DFT results

| crystal | case | theory | remark | ¹¹⁵In NQCC (C_Q) [MHz] | quadrupolar asymmetry |
|---|---|---|---|---|---|
| amorphous In-Ga-O with In:Ga = 1:1 | In atom (neighbours O at 2.09, 2.14, 2.14, 2.19 and 2.28 Å; nearest metal In at 3.03 Å; 3.03 Å from the defect) at interstitial H (charge +1; as a hydroxyl; nearest metals In at 2.6 Å, In at 2.7 Å, In at 2.7 Å, In at 3.0 Å and Ga at 3.0 Å) | LAK on r²SCAN geometries | such values missed their lab check, which had only other elements; a learned potential made the glass; includes a lasting rearrangement of the glass | 253 | 0.57 |